{"compound": "regular Si-Si bond with added H and OH near the interface of SiO2 on Si(001) (model 3)", "system": "z = 1.6 Å into Si, with z = 0 at interface 1", "method": "HISS", "remark": "one site in one model; shallow levels aren't counted; a lower structure may be missing; its depth differs with its charge", "stable charge with the Fermi level at the VBM of Si [e]": 2, "stable charge with the Fermi level at the CBM of Si [e]": 0.00}